Simulation summary

## Li29Zn2O(CN2)15(NH2) [P1]
DFT (r2SCAN) results
net magnetic moment μ: 0.00 Bohr magnetons per atom